{"compound": "KCrO2", "space_group": "C2/m", "system": "neutral K vacancy, 32-atom cell", "method": "GGA-PBE", "remark": "doubtful", "total spin moment per cell [Bohr magnetons]": 0.040, "maximum local spin moment [Bohr magnetons]": 2.297}
{"compound": "ZnSnO3", "space_group": "C2/m", "system": "Bi substituting for Sn, 1 in 6", "method": "GGA-PBEsol", "remark": "doubtful", "total spin moment per cell [Bohr magnetons]": 0.395, "maximum local spin moment [Bohr magnetons]": 0.068}